{"compound": "schafarzikite-type ZnSb2O4", "system": "Pb on the Sb site (Pb_Sb), 1 in 8", "method": "DFT-PBEsol", "lattice constant c [Å]": 6.129, "mean distance from the doped site to its 3 nearest neighbours [Å]": 2.251, "change in volume per atom [%]": -0.024}